DFT results

## a regular Si-Si bond near the interface of Si4O5N2 on Si(001), 1.0 Å into the Si from interface 1, total charge 0, reaction: Si-Si + H2 → Si-H + H-Si
r2SCAN + transition-state theory with a kT/h prefactor results
remark: one path at one site in one model; not checked against measurements
log10(k_f/s⁻¹) with zero-point energy correction at 125 °C: -14.0
log10(k_f/s⁻¹) with zero-point energy correction at 400 °C: -2.8
zero-point-corrected log10 of the reverse reaction rate in s⁻¹ at 125 °C: -6.9
zero-point-corrected log10 of the reverse reaction rate in s⁻¹ at 400 °C: 1.4

## P-3m1 Pt2Al3(01-12) with one adsorbed O atom per cell, lateral cell area of 151 Å²
r²SCAN results
remark: not checked against measurements
fraction of reflected electrons with conserved in-plane wavevector: 0.87
interband share of electron reflection: 0.46

## bare Si(100), with buckled dimers (p(2×2)), surface Si atom (bonded to 3 Si, and to Cl of the adsorbate; 0.3 Å below the adsorbate-free surface's top heavy atom) beside the adsorbed product of the step MoO2Cl2 → MoO2Cl* + Cl*, coverage 0.85 per nm²
r2SCAN ΔSCF on r2SCAN+rVV10 geometries results
remark: its lab check passed, but had no case like this; the product may have lower forms
Si 2p3/2 CLS in the initial-state approximation, relative to the substrate peak: 0.65 eV

## α-GeSe, Si substituting for Se (Si_Se), Δμ_i = 0 for all elements, relative to the elemental phases
rev-vdW-DF2 with HSE06 band edges results
remark: not checked against measurements
defect formation energy at mid-gap: 2.23 eV
most stable charge state with the Fermi level at midgap: -2 e